First-principles data

According to r²SCAN, SrAg2Zn2 (P4/nmm) has a lattice constant a of 4.519 Å, a lattice constant c of 10.62 Å, a density of 6.644 g/cm³, a mean distance to the nearest neighbour of 2.782 Å and a shortest distance between two atoms of 2.596 Å.

At the r²SCAN level, CsHg (P-1) shows a lattice constant a of 7.288 Å, a lattice constant b of 7.593 Å, a lattice constant c of 7.685 Å, a density of 5.673 g/cm³, a mean distance to the nearest neighbour of 3.465 Å and a mean distance from Cs to its 13 nearest neighbours of 4.297 Å. In the lab, it shows a density of 5.91 g/cm³ (KHg type, triclinic).

At the r²SCAN level, a substitutional lead impurity at the aluminum site (site 1 of 2) in InGa5Al2As8 (R3m, rhombohedral) (on 1 of 6 sublattice sites) shows a lattice constant a of 4.075 Å, a lattice constant c of 79.87 Å, a mean distance from the doped site to its 4 nearest neighbours of 2.756 Å and a change in volume per atom of 1.943 %.

At the r²SCAN level, a substitutional nickel impurity at the tantalum site in A15 Ta3Sn (on 1 of 24 sublattice sites) shows a lattice constant a of 5.273 Å, a mean distance from the doped site to its 14 nearest neighbours of 3.066 Å and a change in volume per atom of -1.119 %.